{"compound": "amorphous InGaZnO4", "system": "In atom (bonded to 5 O at 2.01 to 2.18 Å), defect-free, quenched sample 1", "method": "r²SCAN with semicore states", "remark": "such values missed their lab check, which had only other elements; a learned potential made the glass", "nuclear quadrupole interaction constant C_Q(¹¹⁵In) [MHz]": -195}